Calculated properties

At the PBEsol level, RuSrO<sub>3</sub> [Cmcm] (at 20 gigapascals) shows a longest O–neighbour distance in the first coordination sphere of 1.991 Å and a volumetric strain of -9.244 %.
According to PBE, Li2TiO3 [C2/c] (-0.8% biaxial strain in the (001) plane) has a longest O–neighbour distance in the first coordination sphere of 2.298 Å and a strain component in the direction normal to (001) of 0.312 %.
At the PBEsol level, ordered Sn<sub>0.5</sub>Si<sub>0.5</sub>O<sub>2</sub> [Cmmm] (-1.5% isotropic strain within the (100) plane) shows a longest O–neighbour distance in the first coordination sphere of 2.249 Å and a strain component in the direction normal to (100) of 0.728 %.
According to PBEsol, Zn<sub>2</sub>MgO<sub>3</sub> [Imm2] has a longest O–neighbour distance in the first coordination sphere of 1.981 Å.
According to PBE, NbScO<sub>4</sub> [Cmmm] (-1.5% strain applied along the [010] axis) has a longest O–neighbour distance in the first coordination sphere of 2.131 Å and an average strain perpendicular to the loading direction of 0.194 %.
At the PBE level, kyanite (Al<sub>2</sub>SiO<sub>5</sub>) shows a longest O–neighbour distance in the first coordination sphere of 2.021 Å.
At the PBEsol level, TaSbO<sub>5</sub> [Amm2] (-2.4% strain applied along the [010] axis) shows a longest O–neighbour distance in the first coordination sphere of 2.223 Å and an average strain perpendicular to the loading direction of 0.617 %.
At the PBE level, ZnMg<sub>5</sub>O<sub>6</sub> [C2/m] (-1.5% isotropic strain within the (010) plane) shows a longest O–neighbour distance in the first coordination sphere of 2.156 Å and a strain component in the direction normal to (010) of 0.765 %.
According to PBEsol, SnGeSi<sub>6</sub>O<sub>16</sub> [C2] (+2% isotropic strain within the (010) plane) has a longest O–neighbour distance in the first coordination sphere of 1.768 Å and a strain component in the direction normal to (010) of -0.049 %.
According to PBEsol, Ti<sub>3</sub>SrBa<sub>2</sub>O<sub>9</sub> [Cmm2] (-2.4% isotropic strain within the (010) plane) has a longest O–neighbour distance in the first coordination sphere of 1.980 Å and a strain component in the direction normal to (010) of 1.450 %.
According to r²SCAN, clinoenstatite (MgSiO<sub>3</sub>) (-0.8% isotropic strain within the (010) plane) has a longest O–neighbour distance in the first coordination sphere of 1.679 Å and a strain component in the direction normal to (010) of 0.621 %.
At the PBEsol level, Ti<sub>2</sub>PbCaO<sub>6</sub> [Pmm2] (-0.75% strain applied along the [010] axis) shows a longest O–neighbour distance in the first coordination sphere of 1.993 Å and an average strain perpendicular to the loading direction of 0.524 %.
According to PBEsol, ordered Zr<sub>0.75</sub>Hf<sub>0.25</sub>O<sub>2</sub> [Amm2] (-1.5% isotropic strain within the (001) plane) has a longest O–neighbour distance in the first coordination sphere of 2.064 Å and a strain component in the direction normal to (001) of 0.688 %.
At the PBE level, ordered Cd<sub>0.5</sub>Zn<sub>0.5</sub>O [Pmc2<sub>1</sub>] (+3% strain applied along the [001] axis) shows a longest O–neighbour distance in the first coordination sphere of 2.247 Å and an average strain perpendicular to the loading direction of -1.033 %.
According to PBE, M'-TaYO<sub>4</sub> [P2/c] (+0.8% isotropic strain within the (001) plane) has a longest O–neighbour distance in the first coordination sphere of 2.005 Å and a strain component in the direction normal to (001) of -0.500 %.
According to PBEsol, SiO<sub>2</sub> [Pna2<sub>1</sub>] (+1.2% strain applied along the [010] axis) has a longest O–neighbour distance in the first coordination sphere of 1.621 Å and an average strain perpendicular to the loading direction of 0.049 %.